* scandium trialuminide (Al3Sc) in #221, vacancy-assisted In migration, substitutional on the Al site, paired with V_Al: optB86b-vdW on r²SCAN geometries (remark: not checked against measurements) solute–vacancy binding energy (positive = attractive) 0.16 eV
* zirconium diboride (ZrB2) in #191, vacancy-assisted Ru migration, substitutional on the Zr site, paired with V_Zr: r²SCAN (remark: not checked against measurements; may not be converged with the cell's size) solute–vacancy binding energy (positive = attractive) 0.65 eV
* titanium nitride (TiN) in #225, vacancy-assisted Si migration, substitutional on the N site, paired with V_N: r²SCAN (remark: not checked against measurements) solute–vacancy binding energy (positive = attractive) 0.20 eV
* AlTi2N in #194, vacancy-assisted Si migration, substitutional on the Al site, paired with V_Al: RPBE on r²SCAN geometries (remark: not checked against measurements) solute–vacancy binding energy (positive = attractive) 0.15 eV
* tungsten disilicide (WSi2) in #139, vacancy-assisted Al migration, substitutional on the Si site, paired with V_Si: r²SCAN (remark: not checked against measurements; may not be converged with the cell's size) solute–vacancy binding energy (positive = attractive) -0.23 eV
* TaSi2 in P6222, W migration by the vacancy mechanism, on Ta's site, paired with a vacancy of Ta: PBEsol on r²SCAN geometries (remark: not checked against measurements) solute–vacancy binding energy (positive = attractive) 0.20 eV
* tantalum carbide (TaC) in #225, vacancy-assisted Si migration, substitutional on the C site, paired with V_C: PBEsol on r²SCAN geometries (remark: not checked against measurements) solute–vacancy binding energy (positive = attractive) 0.13 eV
* nickel monoaluminide (NiAl) in #221, vacancy-assisted Rh migration, substitutional on the Al site, paired with V_Al: PBEsol on r²SCAN geometries (remark: not checked against measurements; a lower, disordered structure isn't counted) solute–vacancy binding energy (positive = attractive) 0.31 eV
* Ta4N3 in #139, vacancy-assisted Al migration, atomically ordered alloy, impurity substituting for tantalum and paired with a vacant tantalum site: RPBE on r²SCAN geometries (remark: not checked against measurements) solute–vacancy binding energy (positive = attractive) 0.12 eV
* hafnium nitride (HfN) in #225, vacancy-assisted Mn migration, substitutional on the N site, paired with V_N: r²SCAN (remark: not checked against measurements) solute–vacancy binding energy (positive = attractive) 0.09 eV
* titanium carbide (TiC) in #225, vacancy-assisted Ag migration, substitutional on the Ti site, paired with V_Ti: optB86b-vdW on r²SCAN geometries (remark: not checked against measurements) solute–vacancy binding energy (positive = attractive) 2.32 eV
* TiSi2 in Fddd, Mg migration by the vacancy mechanism, on Si's site, paired with a vacancy of Si, axes a < b < c: RPBE on r²SCAN geometries (remark: not checked against measurements) solute–vacancy binding energy (positive = attractive) 0.43 eV